According to DD-PBE0 on HSE06 geometries, interstitial Ni in wurtzite GaN (P63mc) (charge +1, spin 1/2, about Cs symmetry, nucleus: Ga with 4 N at 1.89 to 2.05 Å and 1 Ni at 2.42 Å, 2.42 Å from the atom with the most spin) (remark: the isotropic part lacks core polarization) has a gallium-69 contact hyperfine constant of -14.4 MHz and a b(⁶⁹Ga) (axial hf term, A∥ = a + 2b) of -0.61 MHz.